1. GaN (gallium nitride), Sn-C pair (Sn_Ga–C_N): r²SCAN ΔE relative to the closest pair (lowest found, q = 0, d = 3.23 Å) 0.27 eV, ΔE relative to the closest pair (lowest found, q = 0, d = 3.73 Å) 0.39 eV, ΔE relative to the closest pair (lowest found, q = 0, d = 3.74 Å) 0.41 eV, ΔE relative to the closest pair (lowest found, q = 0, d = 4.54 Å) 0.48 eV
2. monoclinic ZrO₂, Nb-N pair (Nb_Zr–N_O): r²SCAN ΔE relative to the closest pair (lowest found, q = 0, d = 3.88 Å) 0.41 eV, ΔE relative to the closest pair (lowest found, q = 0, d = 4.05 Å) 0.43 eV, ΔE relative to the closest pair (lowest found, q = 0, d = 4.27 Å) 0.43 eV, ΔE relative to the closest pair (lowest found, q = 0, d = 4.4 Å) 0.45 eV, ΔE relative to the closest pair (lowest found, q = 0, d = 4.47 Å) 0.42 eV, ΔE relative to the closest pair (lowest found, q = 0, d = 4.52 Å) 0.35 eV